Calculated properties

Calculations on an In atom (bonded to 6 O at 2.11 to 2.47 Å) in amorphous InGaZnO4 (cooled at 3 K/ps) (defect-free, quenched sample 3) with HSE06 on r2SCAN geometries (remark: such values missed their lab check, which had only other elements; a learned potential made the glass) yield a ¹¹⁵In nuclear quadrupole coupling constant (C_Q) of -130 MHz.
Calculations on an In atom (bonded to 6 O; 3.89 Å from the defect) at interstitial H (charge -1; as a hydroxyl; nearest metals Zn at 2.5 Å, In at 2.8 Å, In at 2.8 Å, Ga at 3.0 Å and Ga at 3.1 Å) in amorphous In-Ga-Zn oxide (In:Ga:Zn = 4:1:1) with r²SCAN (remark: such values missed their lab check, which had only other elements; a learned potential made the glass; it may ionize in a larger cell; metals trap two of the electrons, and in HSE06 such forms are almost never as stable as charge +1) yield a ¹¹⁵In nuclear quadrupole coupling constant (C_Q) of 164 MHz and a quadrupolar asymmetry of 0.77.